Simulation summary

compound  symmetry  system  functional  remark  result
OSn  P4/nmm  litharge structure, in tension along [001], other stresses relaxed  r2SCAN+rVV10  -  true tensile stress at 1% strain 0.34 GPa; true tensile stress at 2.5% strain 0.79 GPa; true tensile stress at 5% strain 1.32 GPa; true tensile stress at 5.6% strain 1.42 GPa; true tensile stress at 6.2% strain 1.51 GPa; true tensile stress at 7.5% strain 1.66 GPa
gas-phase protolysis Pt(MeCp)(CH3)(OH)2 + H2O → Pt(MeCp)(OH)3 + CH4  -  -  ωB97X-D3(BJ)  -  reaction entropy change ΔS at 298 K and a pressure of 1 bar -19.7 J/(mol K); zero-point energy difference (products minus reactants) 3.6 kJ mol⁻¹
iodine-doped cubic ZnS (space group F-43m), 1.56% S-site substitution, 4.0×10²⁰ cm⁻³  -  periodic array of neutral dopants, at the undoped r2SCAN lattice, no spin-orbit coupling  DFT-r2SCAN  the same calculation in HSE06 missed its lab check  Fermi level relative to the valence band maximum 3.422 eV; absorption-edge blueshift 0.780 eV; electron Drude effective mass 0.362 m₀; bare free-carrier plasmon energy 1.23 eV
α-cristobalite SiO2(101) with a single-silanol density of 4.9 nm⁻²  -  band of the O-H stretch of hydrogen-bonded OH bonded to Mo (one mode per cell) at the reacting site after the step O-MoOCl3* + H2O → O-MoOCl2(OH)* + HCl (earlier: MoOCl4 binds at O-H and loses Cl as HCl), 1.6 nm² cell  r2SCAN+rVV10  not checked against measurements; the product may have lower forms  IR intensity per cell with the field normal to the surface 230 km/mol
dissociative ionization of gaseous Mn(SiH3)(CO)4 by electron impact to give Mn(SiH3)(CO)3 + CO⁺ + 2 e⁻  -  -  B2GP-PLYP-D3(BJ)//ωB97X-D3(BJ)  not checked against measurements; the double hybrid and the other functionals disagree; a ground state's spin is unsure; spin-contaminated  E_th (thermochemical, 0 K) 16.68 eV
N_O substitutional defect near the SiO2/Al0.25Ga0.75N interface, polar-face model  -  5.6 Å into the amorphous SiO2 from interface 1, the metal face, (0001), of Al0.25Ga0.75N against SiO2, at a site bonded to 2 Si  TASK  one site in one model; the same calculation in HSE06 missed its lab check  Fermi level position above the Al0.25Ga0.75N VBM where the stable charge state changes between +1 and 0 0.00 eV; Fermi level position above the Al0.25Ga0.75N VBM where the stable charge state changes between 0 and -1 1.96 eV
ZnSnO3 (amorphous)  -  reaction Zn-O + H2 → Zn-H + H-O of one molecule with one Zn-O bond, at one 2.07 Å bond picked as typical, with the attacked Zn bonded to 4 O, and the leaving O to 3 Zn and 1 Sn at angles of 80°, 109° and 125° to the bond  r2SCAN+rVV10  not checked against measurements; a learned potential made the glass; other bonds change too; the search is unsure in glasses with a metal; the energy may include a settling of the glass  encounter complex energy relative to the infinitely separated molecule and glass 0.59 eV
alpha-Al2O3  R-3c  chlorine–fluorine defect pair (Cl_O–F_O), charge -1, spin 1/2, about C1 symmetry, nucleus: Cl with 4 Al at 2.20 to 2.43 Å and 1 F at 2.37 Å, part of the defect, 2.43 Å from the atom with the most spin  DD-PBE0 on HSE06 geometries  this charge is never the stable one; the isotropic part lacks core polarization  ³⁵Cl isotropic hyperfine coupling constant 20.2 MHz; axial part b of the chlorine-35 hyperfine interaction (where A∥ = a + 2b) 1.50 MHz
AlN, layered hexagonal, buckling suppressed by constraint, cation-site dopants Mg (8.33%) and Zr (8.33%)  -  clamped to the wurtzite phase's (0001) plane at +2% biaxial strain, one quasi-random Al40Mg4Zr4N48 cell  r2SCAN+rVV10  not checked against measurements  unit-cell edge length a 3.238 angstrom; lattice parameter c 4.386 angstrom
HF/H3O⁺ attack on the Si-N bond of SiF2-NH in the cyclic Si3N4 model cluster SiF2NH(SiH2NH)2 in aqueous solution  -  3 further explicit waters, etchant at 1 mol/L, its parts already together, associative path  ωB97M-V/C-PCM//B3LYP-D4  this method missed its lab check; ωB97M-V's Si-N barriers are far below those from measured etch rates  Gibbs free energy barrier at 25 °C (largest rise from the reactants or any preceding minimum) 21.2 kJ mol⁻¹; decadic logarithm of the Eyring–Polanyi rate per bond in s⁻¹ at 25 °C with the pre-formed etchant complex at 1 mol dm⁻³ 9.1
4H-CSi  P63mc  nitrogen–sulfur defect pair (N_C–S_C), 4H polytype, charge 0, spin 1/2, on the hexagonal site of C and the quasi-cubic site of C, about Cs symmetry, nucleus: C with 4 Si at 1.84 to 1.89 Å, 1.84 Å from the atom with the most spin  DFT-HSE06  probably depends on the cell's size; rough, as it's sensitive to the k-mesh  carbon-13 contact hyperfine coupling 46.5 MHz; ¹³C anisotropic hyperfine parameter b (A∥ = a + 2b) 1.18 MHz
HfO4Zr  Pc  carbon–tantalum defect pair (C_O–Ta_Hf), polar orthorhombic phase, Hf and Zr in alternate (001) planes, charge 0, spin 1/2, on the O site with 2 Hf and 1 Zr at a mean 2.11 Å, about C1 symmetry, nucleus: Zr with 6 O at 2.04 to 2.30 Å and 1 C at 2.26 Å, 2.26 Å from the atom with the most spin  DD-PBE0 on HSE06 geometries  not checked against measurements; this charge is never the stable one; the sign means little, as η is near 1  quadrupole interaction constant eQV_zz/h for zirconium-91 15.5 MHz
a-In–Ga–Zn–O with cation ratio In:Ga:Zn = 2:1:3  -  Zn atom (bonded to 5 O; 2.71 Å from the defect) at interstitial H (charge +1; as a hydroxyl; nearest metals In at 2.5 Å, In at 2.6 Å, Ga at 2.6 Å, Zn at 2.7 Å and In at 2.7 Å)  LAK on r2SCAN geometries  such values missed their lab check; a learned potential made the glass  ⁶⁷Zn C_Q -22.2 MHz
a-InGaZnO4 model prepared by cooling at 3 K/ps  -  O atom (bonded to 1 In and 3 Zn; 3.63 Å from the defect) at an O vacancy (charge +2; the missing O was bonded to 1 Ga and 2 Zn; nearest metals Zn at 2.2 Å, Ga at 2.7 Å, Zn at 2.8 Å, Zn at 3.0 Å and Ga at 3.5 Å)  DFT-r2SCAN  not checked against measurements; a learned potential made the glass; includes a lasting rearrangement of the glass; without the cell's charged background, about 0.2 eV higher per unit of positive charge; with the core hole its sign may differ  O 1s BE shift (initial state only) vs. mean O BE of the defect-free film 0.18 eV; O 1s BE shift (initial state only, same atom, defective minus pristine) -0.04 eV
wurtzite AlN  P63mc  Be on Al's site next to Mg on Al's site, in its lowest form at each charge  DFT-HSE06  the pair may not be bound; not checked against measurements  defect relaxation volume in charge state -2 at E_F = E_VBM 1.6 Å3; relaxation volume for q = -2, E_F at the CBM -12.4 Å3; strain derivative of the defect formation energy, dE_f/dε, for biaxial tension in the (001) plane, q = -2, E_F at the VBM -261 meV/%; lowest slope of formation energy vs. tensile strain among defect orientations, uniaxial stress along [100], charge -2, Fermi level at the valence band maximum -95 meV/%; max ∂E_form/∂ε for [100] uniaxial stress, tension positive, maximum taken over orientations, charge state q = -2, ε_F = VBM -90 meV/%
Si(110) with adsorbed H covering the rest of the surface  -  band of the Ge-H stretch of GeH3 bonded to Ge (mixed with the Si-H stretch of SiH bonded to three Si; 2 modes per cell) at the reacting site after the step Ge2H6(g) → GeH3* + GeH3* (at two bonded surface atoms (bare Ge and bare Ge)), 1.3 nm² cell  rev-vdW-DF2  not checked against measurements; the product may have lower forms  IR intensity per cell with the field normal to the surface 7.2 km/mol
reaction 1/2 [ScBr3]2(g) + 5/2 SiH3N(CH3)2(g) → ScSi(s) + 5/2 CH3NCH2(g) + 3/2 SiBr2(g) + 5 H2(g)  -  -  RPBE//rev-vdW-DF2  this method missed its lab check, putting depositions too far uphill  E_elec(products) − E_elec(reactants) 6.35 eV; free energy of reaction, ΔG_r, at 200 °C and a partial pressure of 1 bar for each gas 2.05 eV; free energy of reaction, ΔG_r, at 300 °C and a partial pressure of 1 bar for each gas 1.30 eV; free energy of reaction, ΔG_r, at 400 °C and a partial pressure of 1 bar for each gas 0.53 eV
a-In–Ga–Zn–O with cation ratio In:Ga:Zn = 1:1:4  -  Zn atom (bonded to 4 O; 2.80 Å from the defect) at interstitial H (charge -1; as a hydroxyl; nearest metals Ga at 2.4 Å, Ga at 2.6 Å, Ga at 2.6 Å, Zn at 2.7 Å and Zn at 2.8 Å)  DFT-r2SCAN  not checked against measurements; a learned potential made the glass; it may ionize in a larger cell; metals trap two of the electrons, and in HSE06 such forms are almost never as stable as charge +1; includes a lasting rearrangement of the glass; without the cell's charged background, about 0.2 eV higher per unit of positive charge; with the core hole its sign may differ  Zn 1s BE shift (initial state only) vs. mean Zn BE of the defect-free film 0.35 eV; Zn 1s BE shift (initial state only, same atom, defective minus pristine) 0.48 eV
reaction Ti(CH3)2Cp2* → Ti(cyclo[CCHCHCHCH])(CH3)2(Cp)* + H* on Si-terminated C54-TiSi2(111) precovered with 8.8 Si per nm²  -  1.82 nm² cell  optB88-vdW//rev-vdW-DF2  the same calculation in rev-vdW-DF2 missed its lab check on clean surfaces' barriers; the search may have missed a lower arrangement of the layer  apparent activation energy relative to the gas-phase reactant 0.08 eV
clean h-La2O3(0001) surface  -  ordered monolayer of the sulfonic acid C18H38O3S (R-SO3H → RSO3* + H*, R = octadecyl, H* on a surface anion)  rev-vdW-DF2  not checked against measurements; a small difference, which magnifies errors; at one density or more, includes a rearrangement of the surface  ΔE_rxn per additional molecule for a coverage change from 2.99 to 3.74 nm⁻² (exothermic if negative) -4.0 eV; ΔE_rxn per additional molecule for a coverage change from 3.74 to 4.99 nm⁻² (exothermic if negative) -0.1 eV
Si-doped wurtzite Zn0.67Mg0.33O with Si on 4.17% of cation sites and charge-compensating vacancies on 4.17% of cation sites  -  stress-free, one quasi-random Zn28Mg16Si2O48 cell  DFT-PBEsol  the same calculation in HSE06 missed its lab check  theoretical energy gap (counting any defect levels) 1.18 eV
dissociation of adsorbed CH3NC(CH2)NCH2 into adsorbed CH3NC(CH2)N and CH2 on the (101) surface of θ-CuAl2, Al/Cu-terminated  -  -  harmonic transition-state theory on r2SCAN+rVV10//rev-vdW-DF2  the same calculation in rev-vdW-DF2 missed its lab check on barriers  log₁₀ of the forward rate constant k_f (s⁻¹) at 200 °C 1.1; log₁₀ of the forward rate constant k_f (s⁻¹) at 300 °C 3.3; log₁₀ of the forward rate constant k_f (s⁻¹) at 400 °C 4.9
gas-phase reaction MoCp2 + cyclo[NHSiH2NHSiH2] → MoH(cyclo[NSiH2NHSiH2])Cp2  -  second reactant: a molecular model of a silazane ring of two Si; surface modeled: silicon nitride  transition-state theory with Eckart tunneling on r2SCAN-D4//ωB97X-D3(BJ)  not checked against measurements; a structure keeps a stray imaginary mode; needs a change of spin, so may be far slower; another path, which needs no crossing of spins, may set the rate  log10 of the high-pressure rate constant k_∞ (cm³ molecule⁻¹ s⁻¹) on the singlet potential energy surface at T = 100 °C -19.0; log10 of the high-pressure rate constant k_∞ (cm³ molecule⁻¹ s⁻¹) on the singlet potential energy surface at T = 200 °C -18.4; log10 of the high-pressure rate constant k_∞ (cm³ molecule⁻¹ s⁻¹) on the singlet potential energy surface at T = 300 °C -17.9; log10 of the high-pressure rate constant k_∞ (cm³ molecule⁻¹ s⁻¹) on the singlet potential energy surface at T = 400 °C -17.5
decomposition of surface-bound HCHO to surface-bound HCO and H on Mo(110) with 2.7 coadsorbed CH2CHCH2 per nm²  -  1.12 nm² cell  optB88-vdW//rev-vdW-DF2  not checked against measurements  reaction energy with each species adsorbed separately -0.58 eV
amorphous SiBCN with 8% H (modelled as Si28B24N54C8H10)  -  reaction B-N + CH3OH → B-OCH3 + H-N of one molecule with one B-N bond, at one 1.47 Å bond picked for a low product, with the attacked B bonded to 3 N, and the leaving N to 3 B at angles of 96° and 118° to the bond  PBE0-D3(BJ) on r2SCAN+rVV10 geometries  the same calculation in r2SCAN+rVV10 missed its lab check on reaction energies; the glass is a bond-switching model; this glass's gap and easiest reactions may be those of defects; the molecule splits at another bond first; the attacked bond doesn't fully break  product-state energy with the free molecule plus empty glass as the zero of energy (negative = more stable) -2.61 eV
bare Ir(111) surface  -  Co atom (in C10H9Co2O4; bonded to 3 C and Co, and to 2 Ir of the surface; one of 2 alike) of reacted dicobalt hexacarbonyl tert-butylacetylene (split into C10H9Co2O4 (on Ir), 2 × CO (on Ir) and H (on Ir)), coverage 0.63 per nm²  r2SCAN+rVV10  other products may be lower  length of the shortest cobalt–carbon bond 1.73 angstrom; maximum bond distance r_max(Co–C) 1.98 angstrom; interatomic distance between bonded Co atoms 2.43 angstrom; shortest Co–Ir bond length to the surface 2.53 angstrom; length of the longest bond from cobalt to surface iridium 2.85 angstrom; vertical distance above the highest heavy atom of the adsorbate-free surface 2.2 angstrom
EtSH adsorbed on GaN(0001), with three F for every four top Ga atoms  -  coverage 0.95 per nm², intact  r2SCAN+rVV10  the slab has an unscreened polarization field; a bond of the surface opens  E_def,surf 1.01 eV; distortion energy of the adsorbate, E_dist,ads 0.06 eV; interaction energy (E_int) of the distorted fragments, adsorbate and surface -2.98 eV; nonlocal vdW term of the adsorption energy -0.29 eV
rutile TiO2  P42/mnm  Ir on Ti's site, charge -1, atom: Ti with 6 O at 1.90 to 2.00 Å, 2.9 Å from the defect  DFT-r2SCAN  -  net Bader charge on Ti in the ground state 2.32 e; Δq_Bader(Ti) relative to the pristine bulk -0.02 e
(100) O2Ru surface  P42/mnm  rutile-type structure, 17.9 Å slab, relaxed in the 1×1 cell, cut between atomic planes 0.50 Å apart, with O outermost on both sides, for the O atom 1.79 Å below the outermost atom  DFT-r2SCAN  -  out-of-plane displacement Δz from the bulk site (positive outward) 0.04 angstrom; lateral displacement relative to the bulk-terminated position 0.04 angstrom; Bader effective charge Q -0.96 e; closest O-Ru contact 1.932 angstrom
SiHCl3 on Co/Si-terminated CoSi(100) with 3.2 Me-amd nm⁻² preadsorbed  -  1.56 nm² cell, Me-amd: N,N'-dimethylacetamidinate  rev-vdW-DF2  this method missed its lab check on clean surfaces; a pose with a barely broken bond is lower; an adsorbed state may be short-lived; it may split as it lands; the layer has a lower arrangement that the search missed; the clean surface's cell may differ in width; it binds differently on the clean surface  change in adsorption energy relative to the clean surface (positive = weaker binding) 0.64 eV
amorphous In-Ga oxide (In:Ga = 2:1)  -  In atom (bonded to 5 O; to 6 O without the defect; 2.87 Å from the defect) at interstitial H (charge -1; as a hydroxyl; nearest metals In at 2.6 Å, In at 2.6 Å, In at 2.6 Å, Ga at 2.8 Å and In at 2.9 Å)  HSE06 on r2SCAN geometries  such values missed their lab check, which had only other elements; a learned potential made the glass; it may ionize in a larger cell; metals trap two of the electrons, and in HSE06 such forms are almost never as stable as charge +1  indium-115 quadrupolar coupling C_Q 253 MHz
the gas-phase ion-pair formation e⁻ + Pd(NH2)(acac) → Pd(NH2)⁺ + acac⁻ + e⁻  -  acac: acetylacetonato  ωB97M-V//ωB97X-D3(BJ)  not checked against measurements  E_th (thermochemical, 0 K) 7.80 eV